Simulation summary

Calculations on Sr₂HfS₄ (Pbam) (+1% uniaxial strain along [010], other dimensions held) with DFT (PBEsol) yield a lowest zone-center optical phonon frequency (negative if imaginary) of 19.18 1/cm, a mean clamped-ion dielectric constant of 6.215 and an orientationally averaged refractive index in the long-wavelength limit of 2.493.
With GAM, we obtain for Pd₂AgSb (Fm-3m) a lowest zone-center optical phonon frequency (negative if imaginary) of 121.5 1/cm.
Calculations on SiSn (P3m1) (+2.4% biaxial strain in the (10-10) plane) with GFN1-xTB (tight binding) yield a cell volume per atom of 27.6 A^3/atom.
Calculations on SbSeCl (P3m1) with r2SCAN+D3(BJ) yield a cell volume per atom of 28.0 A^3/atom.
With r2SCAN meta-GGA, we obtain for SrBiPO₆ (P312) an electron band mass of 0.50 m_e.
With r2SCAN meta-GGA, we obtain for HfIr₂ (Cmmm) a lowest zone-center optical phonon frequency (negative if imaginary) of 78.97 1/cm.
With DFT (PBEsol), we obtain for PbSnTe₂ (R-3m) a computed lowest direct bandgap of 0.232 eV.
With BEEF-vdW, we obtain for Pt₇Ni₂ (P-31m) (at 2.5 GPa) a cell volume per atom of 14.9 A^3/atom.